DFT results

Si (space group Fd-3m), ordered alloy with Bi substituting for 1 of 16 Si atoms, charge-neutral Si15Bi cell with F-43m symmetry, sheared on the (111) plane in the [11-2] direction, remaining stresses relaxed to zero by RPBE → true shear stress (at 21% shear strain) 5.33 GPa, true shear stress (at 24.5% shear strain) 5.83 GPa, true shear stress (at 28% shear strain) 6.01 GPa, true shear stress (at 31.5% shear strain) 6.06 GPa, true shear stress (at 35% shear strain) 6.10 GPa, true shear stress (at 38.5% shear strain) 6.05 GPa
planar-constrained hexagonal h-Ga0.75Sc0.25N with 4.17% of the cations replaced by Lu, fully relaxed Ga34Sc12Lu2N48 supercell, one special quasi-random structure by DFT (LDA) (remark: the same calculation in HSE06 missed its lab check) → calculated band gap (counting any defect levels) 1.7 eV
4H-SiC(0001), with one H on each top Si atom, etch step (*C)3SiH + HF(g) → (*C)3SiF + H2(g) (HF replacing H), 0.98 nm² cell by HSE06-D3(BJ)//r2SCAN+rVV10 with a CCSD(T) cluster correction (remark: not checked against measurements; on the hexagonally stacked one of this polytype's two terraces) → adsorption energy before reaction (negative if bound) -0.08 eV, reaction energy (from the separated reactants to the separated products) -1.27 eV, reaction energy (from the separated reactants to the adsorbed products, before desorption) -1.32 eV, desorption energy of the gaseous product 0.04 eV
amorphous HfO2/amorphous InGaZn4O7 heterostructure, O atom (bonded to 1 H at 0.97 Å, 1 Zn at 1.99 Å and 2 Hf at 2.23 to 2.75 Å; bonded to the added H; 0.1 Å into the amorphous InGaZn4O7 from the interface) at an O vacancy with added 2 H (charge +2; 0.1 Å into the amorphous InGaZn4O7 from the interface) in a stack by PBEsol ΔSCF on HSE06 geometries (remark: atoms' shifts narrowly missed their lab check; one small model of the interface; includes a wider rearrangement of the stack) → core-level O 1s binding-energy shift (relative to the same atom without the defect) 2.04 eV, initial-state part of the O 1s shift (relative to the same atom without the defect) 1.36 eV, final-state (screening) part of the O 1s shift (relative to the same atom without the defect) 0.68 eV